ordered Sc0.5Al0.5N (P4/mmm), -2.4% biaxial strain in the (001) plane by DD-r2SCANH -> calculated band-gap energy 1.55 eV
FeCuS (P4/nmm) by DFT-PBEsol -> calculated band-gap energy 0.00 eV